DFT results

gaseous MoF5(NCO), name: pentafluoro(isocyanato)molybdenum | PBE0-D3(BJ)//ωB97X-D3(BJ) (remark: not checked against measurements; a structure keeps a stray imaginary mode) | adiabatic electron affinity (EA_a) 4.15 eV | anion vertical electron detachment energy (VEDE) 4.54 eV
gaseous Al(NEt2)3, name: tris(diethylamido)aluminium | B2GP-PLYP-D3(BJ)//ωB97X-D3(BJ) (remark: not checked against measurements; the ion is at best metastable) | adiabatic electron affinity (EA_a) -0.24 eV | anion vertical electron detachment energy (VEDE) 0.72 eV